{"formula": "PtNiAgAl3", "sg": "No. 156", "case": "neutral vacant Pt site, 24-atom cell, from the pure elements", "xc": "vdW-DF3-opt1", "remark": "doubtful: it includes the strain energy of another functional's geometry", "formation energy E_f [eV]": 1.24}
{"formula": "HfSn2SiO8", "sg": "Immm", "case": "neutral Sn vacancy, 24-atom cell, from the pure elements", "xc": "DFT (r2SCAN)", "formation energy E_f [eV]": 11.37}
{"formula": "InAl2As3", "sg": "No. 36", "case": "neutral vacant As site (next to 3 Al and 1 In), 36-atom cell, from the pure elements", "xc": "SevenNet-l3i5 (machine-learned potential)", "formation energy E_f [eV]": 3.02}
{"formula": "ordered Mg0.75Zn0.25Ga", "sg": "No. 2", "case": "neutral O in an interstitial position, 32-atom cell, from the pure elements", "xc": "hybrid DFT (HSE06)", "remark": "doubtful: it includes the strain energy of another functional's geometry", "formation energy E_f [eV]": -3.73}
{"formula": "MnFeSi2", "sg": "No. 123", "case": "neutral antisite Si on the Fe sublattice, 32-atom cell, from the pure elements", "xc": "PET-OMat-S (machine-learned potential)", "formation energy E_f [eV]": 2.33}
{"formula": "SrIrNiZn", "sg": "R3m", "case": "neutral Zn vacancy, 32-atom cell, from the pure elements", "xc": "r²SCAN+rVV10", "formation energy E_f [eV]": 1.51}
{"formula": "Fe15Si", "sg": "No. 221", "case": "neutral vacant Fe site (site 1 of 4), 32-atom cell, Fe-rich", "xc": "DFT (r2SCAN)", "formation energy E_f [eV]": 2.09}
{"formula": "SrAg2Zn", "sg": "No. 160", "case": "neutral H in an interstitial position, 32-atom cell, from the pure elements", "xc": "hybrid DFT (HSE06)", "remark": "doubtful: it includes the strain energy of another functional's geometry", "formation energy E_f [eV]": -0.19}
{"formula": "WMo3Cu2Al10", "sg": "Cmmm", "case": "neutral Al-on-Mo antisite (next to 12 Al), 32-atom cell, from the pure elements", "xc": "rev-vdW-DF2", "remark": "doubtful: it includes the strain energy of another functional's geometry", "formation energy E_f [eV]": 2.14}
{"formula": "HfGaS", "sg": "No. 129", "case": "neutral antisite Ga on the S sublattice, 24-atom cell, from the pure elements", "xc": "DFT (r2SCAN)", "formation energy E_f [eV]": 2.87}
{"formula": "Sc6InS4", "sg": "No. 11", "case": "neutral antisite In on the S sublattice (site 2 of 2), 44-atom cell, from the pure elements", "xc": "DFT-PBEsol", "formation energy E_f [eV]": 4.43}
{"formula": "In3As2Sb", "sg": "Pmm2", "case": "neutral In vacancy (site 3 of 4), 24-atom cell, from the pure elements", "xc": "SCAN", "remark": "doubtful: it includes the strain energy of another functional's geometry", "formation energy E_f [eV]": 2.74}